First-principles data

## KLa(O2)2 (C2/m)
r2SCAN+rVV10 results
density: 4.57 g/cm³
decomposition energy ΔEd (compound minus competing phases): 57 meV per atom
atomisation energy per atom: 4.78 eV per atom